Calculations on a silicon dangling bond bonded to three N with Sb substituted for the silicon atom, near the interface of Si3N4 on the polar faces of GaN (amorphous Si3N4 on GaN(000-1) (N face), interface no. 2, 5.1 Å from the interface into the Si3N4) with HISS (remark: one site in one model; a metastable level in HSE06; involves a charge at which the stack's own anions bond to each other; the carrier is trapped on other atoms nearby; the same calculation in HSE06 missed its lab check) yield a Fermi level position above the GaN VBM where the stable charge state changes between +2 and +1 of 1.47 eV and a Fermi level position above the GaN VBM where the stable charge state changes between +2 and 0 of 1.35 eV.
With DFT-r2SCAN, we obtain for V_N near the SiO2/GaN interface on the polar faces of GaN (3.2 Å into GaN from interface 2, N-face GaN (000-1) / SiO2, 4-fold Ga coordination) (remark: one site in one model; not converged with the cell's size; the same calculation in HSE06 missed its lab check) a Fermi level position above the GaN VBM where the stable charge state changes between +3 and +1 of 0.30 eV.